Computed values

bare Mo(110) surface, tricarbonyl(cycloheptatriene)molybdenum adsorbed on a full inhibitor layer of acetic acid (bound by AcOH → C2H3O* + O* + ½ H2; 3.9 per nm²), less one molecule per cell,, 1.54 nm² periodic slab model by r2SCAN+rVV10 → minimum O(molecule)–Mo(surface) distance 2.10 Å, minimum C(molecule)–Mo(surface) distance 2.07 Å, precursor Mo height relative to the top of the undisturbed layer (highest heavy atom) -0.1 Å, Q_Bader(adsorbate) -1.67 e